First-principles data

formula  symmetry  system  method  remark  substitutional energy [eV]
cubic perovskite RbZnF3  Pm-3m  Cd substituting for Zn, 1 in 8  GGA-PBE  doubtful: it includes the strain energy of another functional's geometry  0.46
Mo2S3Se  P-3m1  Cl(S) center (site 1 of 3), 1-in-18 replacement  PBE+D3(BJ)  -  1.15
RbAu  Pm-3m  Zn(Au) center, 1-in-16 replacement  RPBE  doubtful: it includes the strain energy of another functional's geometry  0.89
HfSn3Se8  P2/m  Te(Se) center (site 3 of 4), 1-in-16 replacement  PBE+D3(BJ)  -  0.47